{"compound": "CdSnS", "space_group": "P3m1", "system": "-1.2% biaxial strain in the (0001) plane", "method": "DFT-PBEsol", "density of states within about 0.2 eV of the Fermi level [states/eV per atom]": 0.329, "mean Fermi velocity [10⁵ m/s]": 8.033, "energy relative to the unstrained cell [meV/atom]": 1.221, "mean in-plane stress, positive in tension [GPa]": -0.666}
{"compound": "Ti4CoRh", "space_group": "P4/mmm", "method": "DFT-PBEsol", "density of states within about 0.2 eV of the Fermi level [states/eV per atom]": 0.692, "shear modulus (Hill average) [GPa]": 78.57, "Young's modulus (Hill average) [GPa]": 204.2, "elastic constant C11 [GPa]": 282.2, "elastic constant C12 [GPa]": 115.7, "elastic constant C13 [GPa]": 122.9}
{"compound": "ordered W0.5Mo0.5IrRu2", "space_group": "Amm2, No. 38", "method": "PET-OMat-S (machine-learned potential)", "volume [Å³/atom]": 14.4}
{"compound": "GaNi2PtSc4", "space_group": "R-3m, No. 166", "method": "r²SCAN+rVV10", "density of states within about 0.2 eV of the Fermi level [states/eV per atom]": 0.594}
{"compound": "ordered Sr0.5Ca0.5HfO3", "space_group": "P4/mmm, No. 123", "method": "SevenNet-0 (machine-learned potential)", "shear modulus (Hill average) [GPa]": 90.14, "Young's modulus (Hill average) [GPa]": 229.2, "elastic constant C11 [GPa]": 341.8, "elastic constant C12 [GPa]": 82.05, "elastic constant C13 [GPa]": 79.78, "elastic constant C33 [GPa]": 338.4}
{"compound": "W2SO5", "space_group": "P4mm, No. 99", "system": "+2.4% shear deformation between [001] and [110]", "method": "DFT (r2SCAN)", "energy relative to the unstrained cell [meV/atom]": 0.236, "shear stress [GPa]": 0.196}
{"compound": "C14H4S12", "space_group": "P21, No. 4", "method": "r²SCAN+D3(BJ)", "remark": "doubtful", "mean electron effective mass [m_e]": 3.91}
{"compound": "Fe4ReV", "space_group": "F-43m, No. 216", "method": "DFT-PBEsol", "remark": "without LO-TO splitting", "highest zone-center phonon frequency [cm-1]": 393}
{"compound": "AlPd2Y", "space_group": "P63/mmc, No. 194", "method": "r²SCAN+D3(BJ)", "volume [Å³/atom]": 18.4}
{"compound": "NiPdPtFe", "space_group": "P2/m, No. 10", "method": "MACE-MPA-0 (machine-learned potential)", "remark": "without LO-TO splitting", "highest zone-center phonon frequency [cm-1]": 243}
{"compound": "In5AgY6", "space_group": "Cmmm, No. 65", "method": "DFT-PBEsol", "volume [Å³/atom]": 25.1}
{"compound": "Ni2VS6", "space_group": "C2/m, No. 12", "method": "rVV10", "calculated band gap [eV]": 0.00}
{"compound": "PtTi2SiGe", "space_group": "Immm, No. 71", "method": "hybrid DFT (HSE06)", "remark": "doubtful: the average over energy may be far from the value at the Fermi level itself, and can even change the other way", "density of states within about 0.4 eV of the Fermi level [states/eV per atom]": 0.410}
{"compound": "RuMg2Ca", "space_group": "Cmcm, No. 63", "method": "SevenNet-l3i5 (machine-learned potential)", "volume [Å³/atom]": 22.6}
{"compound": "AgAl5", "space_group": "P-3m1", "method": "PET-OMat-S (machine-learned potential)", "bulk modulus [GPa]": 76}
{"compound": "CsGeF3", "space_group": "R3c, No. 161", "method": "LAK", "hole mass (harmonic mean over directions) [m_e]": 1.240}